Calculated properties

When Ba2InBiO [P21/m] is calculated with r2SCAN+rVV10, the average Ba Bader charge is 1.35 e, the average In Bader charge is 0.05 e, the average Bi Bader charge is -1.36 e and the average O Bader charge is -1.39 e.
We ran DFT (r2SCAN) on CaMg4Sn3 [P4/mmm] and found that its average Ca Bader charge is 1.44 e, its average Mg Bader charge is 1.50 e and its average Sn Bader charge is -2.48 e.
We ran r2SCAN+rVV10 on SrSe3 [P-421m] and found that its average Sr Bader charge is 1.53 e and its average Se Bader charge is -0.51 e.
We ran r2SCAN+rVV10 on LiReBr6 [C2/m] and found that its average Li Bader charge is 0.90 e, its average Re Bader charge is 1.57 e and its average Br Bader charge is -0.41 e.
When AgSb5 [Cmmm] is calculated with r2SCAN+rVV10, the average Ag Bader charge is -0.02 e and the average Sb Bader charge is 0.00 e.
When CaAl2Si3O10·3H2O [Cc] is calculated with DFT (r2SCAN), the average Ca Bader charge is 1.69 e, the average Al Bader charge is 2.58 e, the average H Bader charge is 0.63 e, the average Si Bader charge is 3.34 e and the average O Bader charge is -1.59 e.
When CoAl2Cr3S8 [R3m] is calculated with DFT (r2SCAN), the average Co Bader charge is 0.76 e, the average Al Bader charge is 2.35 e, the average Cr Bader charge is 1.40 e and the average S Bader charge is -1.21 e.
We ran DFT (r2SCAN) on SrPd2Zn5 [Immm] and found that its average Sr Bader charge is 1.40 e, its average Pd Bader charge is -0.93 e and its average Zn Bader charge is 0.09 e.
When Cs3Rb3AlF8 [R-3m] is calculated with DFT (r2SCAN), the average Cs Bader charge is 0.82 e, the average Rb Bader charge is 0.86 e, the average Al Bader charge is 2.63 e and the average F Bader charge is -0.90 e.
When Nb14PtSn [Cmmm] is calculated with DFT (r2SCAN), the average Nb Bader charge is 0.19 e, the average Pt Bader charge is -1.75 e and the average Sn Bader charge is -0.85 e.
We ran r2SCAN+U on CsCaUI6 [P-31c] and found that its average Cs Bader charge is 0.86 e, its average Ca Bader charge is 1.54 e, its average U Bader charge is 1.90 e and its average I Bader charge is -0.72 e.
We ran r2SCAN+rVV10 on KBa3US6 [R-3c] and found that its average K Bader charge is 0.79 e, its average Ba Bader charge is 1.50 e, its average U Bader charge is 2.13 e and its average S Bader charge is -1.24 e.